Calculated properties

According to r2SCAN, monoclinic InGaY₄P₆ (space group Cm) has a mean first-shell distance ⟨R⟩ for the P site of 2.725 angstrom. According to r2SCAN, monoclinic YInGaAlP₄ (space group Pm) has a mean first-shell distance ⟨R⟩ for the P site of 2.474 angstrom. According to PBEsol, monoclinic LiSePS (space group Pm) has a mean first-shell distance ⟨R⟩ for the P site of 2.068 angstrom.